| compound | space group | case | method | remark | result |
|---|---|---|---|---|---|
| FeLiBr2I2 | C2 | (001) biaxial strain, ε = +1.5% | rSCAN | - | net spin moment 0.00 μ_B/atom |
| Ta4TiV3Fe4 | P2/m | - | DFT (PBEsol) | - | Debye temperature Θ_D from the average sound velocity 381.0 K |
| GaLa2Te | Cmcm | - | N12 | - | ΔE_f -1.07 eV per atom |
| Ac2NOCl | P3m1 | - | r2SCAN meta-GGA | - | Debye temperature Θ_D from the average sound velocity 230.2 K |
| AlAgU | P63/mmc | - | DFT-LDA | - | net spin moment 0.82 μ_B/atom |
| Zr4PtCu | I422 | -2% biaxial strain in the (100) plane | MACE-MPA-0 (machine-learned potential) | - | strain-induced change in total energy 6.072 meV atom⁻¹; average of the two in-plane principal stresses (tension taken as positive) -2.485 GPa |
| Ge3Si2C | P3m1 | external pressure of 6 GPa | HSE06 hybrid DFT | - | N(E) within ~0.4 eV of E_F 0.066 states/eV per atom |
| AlKO2 | Pbca | (001) biaxial strain, ε = +0.8% | DFT-LDA | doubtful | hole effective mass (harmonic mean over directions) 3.389 m_e |
| Ga2Tl2Se3S | Fmm2 | - | r2SCAN meta-GGA | - | hole effective mass (harmonic mean over directions) 0.657 m_e |
| Au3Pd5Co2Fe2 | Cm | - | r2SCAN meta-GGA | - | N(E) within ~0.4 eV of E_F 0.607 states/eV per atom; spin polarisation in the vicinity of the Fermi level -58.66 %; maximum local spin moment 3.489 μ_B |
| C18H10F2N2O4 | P-1 | - | DFT-LDA | - | N(E) within ~0.4 eV of E_F 0.080 states/eV per atom |
| CuMg3O4 | Cmmm | - | DFT (PBEsol) | - | net spin moment 0.12 μ_B/atom |
| NaCsI2O6 | Pm | - | LMBJ | - | calculated band gap 4.16 eV |
| Nb2CdO6 | C2/m | - | TASK | - | E_onset (α = 10 μm⁻¹) 5.047 eV; optical reflectivity at a wavelength of 589 nm 12.44 %; n at 589 nm 2.090; imaginary refractive index (589 nm) 0.000; n at 193 nm 2.291; imaginary refractive index (193 nm) 1.401 |
| Lu2SSe2 | C2/m | atomic ordering with C2/m symmetry | SevenNet-l3i5 (machine-learned potential) | - | shear modulus (VRH average) 26.74 GPa; E_Hill 67.65 GPa; frequency of the highest optical mode at Γ in the computed cell 301.3 cm^-1; energy relative to the Immm ordering -16.92 meV atom⁻¹; polycrystalline Poisson's ratio ν (Hill average) 0.265; longitudinal sound speed in the polycrystalline material 3.537 km/s |
| Ni2PtCo3 | I41/amd | - | EAM (force field) | - | elastic tensor component C44 100.1 GPa; polycrystalline Poisson's ratio ν (Hill average) 0.350; longitudinal sound speed in the polycrystalline material 4.801 km/s; shear sound speed (polycrystalline) 2.303 km/s; Debye temperature Θ_D from the average sound velocity 342.3 K |
| V2TaP3 | Immm | external pressure of 3 GPa | DFT (PBEsol) | - | calculated band gap 0.00 eV |
| CdI3 | C2 | (100) biaxial strain, ε = +1.6% | DFT (PBEsol) | - | E_onset (α = 10 μm⁻¹) 2.172 eV; optical reflectivity at a wavelength of 589 nm 29.81 %; n at 589 nm 3.381; imaginary refractive index (589 nm) 0.269; n at 193 nm 2.157; imaginary refractive index (193 nm) 1.193 |
| Ta4TiCrFe2 | P4/mmm | - | r2SCAN meta-GGA | doubtful | ΔE_f -0.01 eV per atom |
| Al2Ni3Co | Pmmm | ferromagnetic alignment | DFT-LDA | - | net spin moment 0.27 μ_B/atom |
| SnNiFe2 | P4/mmm | in the Ir2NiSn lattice | LAK | - | net spin moment 1.59 μ_B/atom |
| Cu6SnMoS8 | F-43m | - | DFT (PBEsol) | - | ΔE_f -0.43 eV per atom |
| MgMn8Ta3 | P3m1 | in the Ta3Mn8Zn lattice | HSEsol | - | net spin moment 0.85 μ_B/atom |
| Ce2AsCl2I | P4mm | [001] axis strained uniaxially by +2% | DFT (PBEsol) | - | net spin moment 0.30 μ_B/atom |
| Ga3Zr2 | Cmcm | - | r2SCAN meta-GGA | - | calculated band gap 0.00 eV |
| Al6Ag2NiMo | Amm2 | - | PBEsol+DMFT | - | calculated band gap 0.00 eV |
| C10H18 | P21/c | - | HSE06+D3 | - | minimum first-shell distance around H 1.092 Å; d_max from H to its first coordination shell 1.101 Å |
| HgAs2 | Pna21 | - | HSE06 hybrid DFT | - | calculated band gap 0.92 eV |
| NbAlCa2O6 | Fm-3m | - | HSE06 hybrid DFT | - | ΔE_f -3.11 eV per atom |
| LuSe5 | Cmcm | +1.5% biaxial strain in the (010) plane | TM | - | calculated band gap 0.00 eV |
| C4H12I4N2 | P-1 | at 3 GPa | rVV10 | doubtful | electron band mass 1.04 m_e |
| AlInCaSe4 | I-4 | under biaxial strain of +2% in the (100) plane, other dimensions fixed | OFR2 | doubtful | hole effective mass (harmonic mean over directions) 1.265 m_e |